DFT results

Compound  Symmetry  Case  Theory  Remark  Result
LiCuIn2TeSe3  Cm, #8  -  GW (G₀W₀@HSE06)  -  calculated energy gap 1.26 eV
CuAlSi2O6  R32, #155  -  HSE06  -  min. optical phonon freq. at Γ (imag. as negative) -324.0 cm^-1
In4NP2As  R3m  at 2 GPa  HSE06  -  average DOS within approximately ±0.2 eV of the Fermi level 0.042 states/eV per atom
RuNi3  I4/mmm, #139  -  r2SCAN+rVV10  -  volume per atom 11.1 Å³ per atom
YSc2InN4  Cmmm, #65  -  HSE06  doubtful  reciprocal of the direction-averaged inverse hole effective mass 0.486 m₀
CaSn3Se4  Pm-3m  -  BEEF-vdW  -  volume per atom 28.6 Å³ per atom
Y2TeSeF2  C2/m, #12  (010) biaxial strain, ε = +1%  GGA-PBEsol  -  E_strained − E_unstrained 1.799 meV/atom; average in-plane stress (tensile positive) 1.279 GPa
Ba2LiAuAs2  P-6m2  -1% biaxial strain in the (10-10) plane  PET-OMat-S (machine-learned potential)  -  min. optical phonon freq. at Γ (imag. as negative) 62.30 cm^-1